Calculated properties

the step from cyclo[C(CHO)CHCHCHCH]* and O* (initial state) to cyclo[C(CO)CHCHCHCH]* and OH* (final state) on the Rh(100) facet was studied in harmonic transition-state theory on optB88-vdW//rev-vdW-DF2 (remark: the same calculation in rev-vdW-DF2 missed its lab check on barriers), where its log10 of the forward rate constant in s⁻¹ (200 °C, per site at unit coverages) equals 3.6, its log10 of the forward rate constant in s⁻¹ (300 °C, per site at unit coverages) equals 5.1, its log10 of the forward rate constant in s⁻¹ (400 °C, per site at unit coverages) equals 6.2 and its log10 of the backward rate constant in s⁻¹ (300 °C, per site at unit coverages) equals 5.1. Within harmonic transition-state theory on rev-vdW-DF2, HI* dissociation into H* and I* on F-covered Mo(110) (10.7 F atoms nm⁻²) (in-plane cell area 1.12 nm²) (remark: this method missed its lab check on clean surfaces' barriers; an adsorbed state may be short-lived; the layer has a lower arrangement that the search missed; the layer rearranges into a higher form than its reference, and a lower one may exist; the saddle is mainly another motion than the bond's breaking) is found to have a log10 of the forward rate constant in s⁻¹ (200 °C) of 13.0, a log10 of the forward rate constant in s⁻¹ (300 °C) of 13.1 and a log10 of the forward rate constant in s⁻¹ (400 °C) of 13.1. Within harmonic transition-state theory on r2SCAN+rVV10//rev-vdW-DF2, (CH3)2NNH2(ad) → CH3N(CH2)NH2(ad) + H(ad) on Cp/Ru(0001) (Cp precoverage 1.9 × 10¹⁴ cm⁻²) (lateral cell area: 1.59 nm²) (remark: the same calculation in rev-vdW-DF2 missed its lab check on clean surfaces' barriers; may be too fast, as any rise to the separated fragments isn't counted) is found to have a log10 of the forward rate constant in s⁻¹ (200 °C) of 6.4, a log10 of the forward rate constant in s⁻¹ (300 °C) of 7.4 and a log10 of the forward rate constant in s⁻¹ (400 °C) of 8.2. the reaction Ir(MeCp)(chd)* → Ir(cyclo[C(CH2)CHCHCHCH])(chd)* + H* on Ir(111) precovered with 5.6 CO per nm² (1.61 nm² cell, chd: 1,3-cyclohexadiene) was studied in harmonic transition-state theory on rev-vdW-DF2 (remark: this method missed its lab check on clean surfaces' barriers; includes a transfer of charge that depends on the cell, and is probably overstated; may be too fast, as any rise to the separated fragments isn't counted), where its log10 of the forward rate constant in s⁻¹ (200 °C) equals 6.9, its log10 of the forward rate constant in s⁻¹ (300 °C) equals 7.8 and its log10 of the forward rate constant in s⁻¹ (400 °C) equals 8.5. the surface reaction Cp_ad → cyclo[CCHCHCHCH]_ad + H_ad on RuAl(110) terminated by Al and Ru was studied in harmonic transition-state theory on r2SCAN+rVV10//rev-vdW-DF2 (remark: the same calculation in rev-vdW-DF2 missed its lab check on barriers; the slab's lower magnetic state isn't used), where its log10 of the forward rate constant in s⁻¹ (200 °C) equals 8.8, its log10 of the forward rate constant in s⁻¹ (300 °C) equals 9.5, its log10 of the forward rate constant in s⁻¹ (400 °C) equals 10.1 and its log10 of the backward rate constant in s⁻¹ (300 °C, per site at unit coverages) equals 7.6.